crystal	symmetry	case	functional	remark	result
monoclinic HfO2	P21/c	Al on Hf's site, in its lowest form at each charge	HSE06	not checked against measurements	minimum principal component of the elastic dipole tensor, charge state -1, Fermi level at the valence band maximum (positive for expansion) -14.6 eV; median eigenvalue of P_ij for q = -1 and E_F = E_v (positive = lattice expansion) -5.7 eV; highest principal component of the elastic dipole tensor, P_max (charge state -1, Fermi level at the valence band maximum, positive for expansion of the host) -1.3 eV
HfZrO4	Pc	Al on Zr's site next to interstitial H, polar orthorhombic phase, Hf and Zr in alternate (001) planes, charge 0, C1 symmetry, local vibrational mode: the 2nd highest of 2 found about its light atoms, a bend or wag of H across its bond to O	RPBE at r2SCAN's lattice	further local modes may be missing	harmonic vibrational wavenumber 1093 cm^-1